r²SCAN+rVV10 + harmonic transition-state theory on rescaled r²SCAN geometries and vibrations run on trimolybdenum silicide (Pm-3n), diffusion of interstitial phosphorus, in 1 bar PH3 + 1 bar H2, dilute limit assumed, compound phases excluded (remark: not checked against measurements) finished: common logarithm of the permeability coefficient in atoms per metre per second at 100 °C = -50.0, common logarithm of the permeability coefficient in atoms per metre per second at 400 °C = -17.5, common logarithm of the permeability coefficient in atoms per metre per second at 800 °C = -2.3
RPBE ΔSCF on r²SCAN+rVV10 geometries run on bare, distorted (100) surface of cubic TaN, surface Ta atom (bonded to 5 N, and to O of the adsorbate; 0.6 Å below the adsorbate-free surface's top heavy atom; one of 2 alike) beside intact adsorbed EtCOOH, coverage = 0.65/nm2 (remark: its lab check passed, but had no case like this; the thin slab distorts; the surface is metastable, as it has a lower form; the slab is probably too thin, so it may be 0.4 eV off; at best metastable, as a reacted form is lower) finished: ΔEB(Ta 4f7/2) relative to the substrate line = -0.16 eV
DD-r²SCAN run on 4H-silicon carbide (P63mc), silicon-site phosphorus next to the carbon vacancy (P_Si–V_C), at the h site of Si and the k site of C, spin moment 1 μB in charge state 0 and 0 μB in charge state -1 finished: generalized coordinate change ΔQ, charge states 0/-1 = 2.23 amu^½ Å, largest atom displacement on changing charge state, 0/-1 = 0.31 Å
r²SCAN+rVV10 run on free-standing fluorite (Fm-3m) CeO2(100) slab with 6 cation layers, biaxial strain ε = -2%, bare surfaces (remark: not checked against measurements) finished: mean surface M–(μ_2-O) bond distance = 2.15 Å, mean net Bader charge of surface O coordinated to 2 metal atoms = -1.12 e, mean surface M–(μ_4-O) bond distance = 2.34 Å, mean net Bader charge of surface O coordinated to 4 metal atoms = -1.22 e